| Crystal | System | Method | Remark | Theoretical band gap (counting any defect levels) [eV] |
|---|---|---|---|---|
| monoclinic P21/c ZrO2 with 12.5% of the cation sites substituted by Mo and 6.25% left vacant for charge compensation | zero external stress, random alloy modelled by one Zr26Mo4O64 SQS | HSE06 on r²SCAN+rVV10 geometries | not checked against measurements | 3.1 |
| AlN in the NaCl (B1) structure containing 27.1% scandium on the metal sites | zero external stress, random alloy modelled by one Al35Sc13N48 SQS | r²SCAN+rVV10 | the same calculation in HSE06 missed its lab check | 2.0 |